Computed values

PET-MAD-S 1.6 (machine-learned potential) gives the (11-20) surface of WRuB4 [P-6m2] (8.7 Å film) a surface energy of 3.48 J/m2.

r²SCAN predicts that a substitutional Te impurity at the As site in orthorhombic Ga7AlP6As2 [Cmm2, no. 35] (1/4 substitution) has a substitutional energy of 1.57 eV.

CAM-B3LYP+SOC predicts that a substitutional Pb impurity at the Zn site in orthorhombic ZnSiO3 (zinc metasilicate) [Ibam, no. 72] (1/8 substitution) has a theoretical largest energy gap near the Fermi level of 7.728 eV and a theoretical occupied-unoccupied gap of 7.728 eV.

PBEsol predicts that a substitutional Zn impurity at the Fe site in cubic Sr2FeNbO6 (strontium iron niobate) [Fm-3m, no. 225] (1/4 substitution) (remark: not the ground state; doubtful: the moment doesn't fit the electron count, so bands are partly filled on this k-mesh) has an electronic density of states near the Fermi level (within about 0.4 eV) of 0.289 states/eV per atom, a spin polarisation near the Fermi level of -17.81 %, a total magnetization of the cell of 11.19 Bohr magnetons and a maximum spin magnetic moment on a single atom of 3.054 Bohr magnetons.